| Compound | Space group | Case | Theory | Remark | Result | experimental value |
|---|---|---|---|---|---|---|
| BaSnO2 | P21/c | (010) surface, 16.4 Å film | PBEsol | - | E_vac − E_CBM 1.73 eV | - |
| trigonal K₉Te₃H₂F | P-3m1, No. 164 | - | PET-MAD-S 1.6 (machine-learned potential) | - | cell volume per atom 29.5 Å3/atom | - |
| B1 niobium monocarbide | - | (001) slab, 11.2 Å thick layer | r2SCAN | doubtful: it includes the strain energy of another functional's geometry | γ_surf 1.56 J m⁻² | NbC (Fm-3m): mean surface energy 2.35 J/m² |
| HfNI (hafnium nitride iodide) | - | Vac_N⁰ center in a sheet, in-plane strain εxx = εyy = -2%, 24 atoms per cell, elemental reference states | revPBE | doubtful: it includes the strain energy of another functional's geometry | formation energy E_f 3.45 eV | - |
| rhombohedral ordered Ga₀.₂₅Al₀.₇₅P₀.₂₅As₀.₇₅ | R3m, No. 160 | Al_As⁰ center (next to 3 Al and 1 Ga), pure-element reservoirs, 32-atom supercell | PBEsol+D3 | doubtful: it includes the strain energy of another functional's geometry | formation energy E_f 3.08 eV | - |
| triclinic MgZnCd₃In₃ | P1, No. 1 | - | PBEsol | - | N(E) within ~0.4 eV of EF 0.363 states/eV per atom | - |
| BiSc₃Se₂Te₄ | - | two-dimensional structure | PBE | - | calculated band-gap energy 0.74 eV | - |
| rhombohedral ordered PbS₀.₆Se₀.₄ | R-3m, No. 166 | (11-20) slab, 8.5 Å thick layer | PBEsol | - | average nearest-neighbor distance 2.765 Å; slab thickness between the outermost nuclei 6.373 Å; shortest nearest-neighbor distance 2.722 Å | - |
| cubic MoNiSi | F-43m, No. 216 | (110) slab, 4.0 Å thick layer | PBE | - | net magnetization 0.00 μB per atom | - |
| Pd (palladium) | - | (001) slab, approximately 10 Å thick | PBEsol | - | work function Φ 5.21 eV | - |
| B1 cadmium(II) oxide | - | Hᵢ⁰ center, Cd-rich environment, 32 atoms per supercell | PBEsol+D3(BJ) | doubtful: it includes the strain energy of another functional's geometry | formation energy E_f -0.31 eV | - |
| cubic Al₄P₃N | P-43m, No. 215 | Se_P center, on 1 of 12 sublattice sites | LDA | doubtful: it includes the strain energy of another functional's geometry | substitution energy E_sub -0.14 eV | - |
| rhombohedral ordered In₀.₈Ga₀.₂P₀.₂As₀.₈ | R3m, No. 160 | (11-20) slab, 8.4 Å thick layer | SevenNet-l3i5 (machine-learned potential) | - | γ_surf 0.45 J m⁻² | - |
| monoclinic HfZrTiNi₃Sn₃ | Cm, No. 8 | - | SevenNet-0 (machine-learned potential) | - | formation energy from the elements -0.60 eV atom⁻¹ | - |
| monoclinic ordered MoS₁.₅Se₀.₅ | Cm, No. 8 | two-dimensional structure, 2 ML | LDA | doubtful | IP 5.83 eV | - |
| Ti5C2N3 | C2/m | (100) surface, 13.1 Å film | PBEsol | - | N(E) within ~0.2 eV of EF 0.445 states/eV per atom | - |